Calculated properties

According to r²SCAN+D3(BJ)-ATM+SOC, monoclinic AgGe2As3(010) in Cc, no. 9 (6.1 Å thick) (remark: doubtful: it includes the strain energy of another functional's geometry) has a γ_surf of 0.72 J m-2. At the DFT-LDA level, tetragonal Ti5In4(110) in I4/mmm, no. 139 (14.3 Å thick) shows an average DOS within approximately ±0.2 eV of the Fermi level of 1.141 states/eV per atom. At the HSE12 level, alpha-Gd2S3(001) (22.6 Å thick) shows a net magnetization of 2.80 Bohr magnetons per atom. According to r²SCAN, CoPt4Pd in P4/mmm has an average volume per atom of 14.6 Å³ per atom. At the HSE level, monoclinic Au5Zn2Al2 in C2/m, no. 12 (remark: doubtful: it includes the strain energy of another functional's geometry) shows a formation energy per atom of -0.27 eV per atom. According to HSE, rhombohedral Pb4GeTe5(11-20) in R-3m, no. 166 (6.7 Å thick) has a theoretical lowest direct bandgap of 0.278 eV. At the HSE level, Re incorporated on the Mg sublattice (Re_Mg) in cubic Mg2SiO4 in Fd-3m, no. 227 (sublattice concentration 1/8) shows a theoretical largest energy gap near the Fermi level of 2.620 eV, a theoretical HOMO-LUMO energy gap ΔE_HL of 1.840 eV, a net μ_spin per cell of 1 μ_B and a max. atomic spin moment m_s of 0.641 μ_B. As measured, undoped Mg2SiO4 (forsterite, olivine, Pnma) has a band gap of 8.8 eV (approximate). At the WC level, hexagonal Pd3In in P63/mmc, no. 194 shows an average DOS within approximately ±0.2 eV of the Fermi level of 0.831 states/eV per atom.